Computed values

Task: estimate the G0W0@r²SCAN + r²SCAN relaxation energies result for P on Ga's site in CuAu-ordered GaAlAs2 (P-4m2) (an ordered alloy) (remark: not converged with the cell's size; not checked against measurements).
Answer: E(+2/+1) - E$_{VBM}$ 0.79 eV, E(+1/0) - E$_{VBM}$ 1.12 eV and acceptor ionization energy (0/−1) 1.79 eV

Task: estimate the PBEsol ΔSCF on r²SCAN+rVV10 geometries result for an F atom (bonded to Mo, and to Hf of the surface) of intact adsorbed MoF6 on a-HfO$_{2}$ (6.7 OH/nm²) (at a coverage of 0.84/nm²) (remark: not checked against measurements; one small patch, and a learned potential made the glass; partly dissociated, with a bond stretched by over 18%; a bond of the surface opens).
Answer: ΔBE(F 1s) vs. F bonded to Mo in MoF$_{6}$(g) -4.05 eV

Task: estimate the r²SCAN result for interstitial Sc in amorphous SiO$_{2}$ (charge state 0, ground-state site in each structural model, averaged over models) (remark: this method missed its lab check; a learned potential made the glass).
Answer: d$_{NN}$ of Sc 1.91 Å

Task: estimate the PBE0-D3(BJ)//ωB97X-D3(BJ) result for gaseous SO3 (name: sulfur trioxide) (remark: this method's mean absolute error is over its lab check's limit).
Answer: adiabatic electron affinity (EA_a) 2.28 eV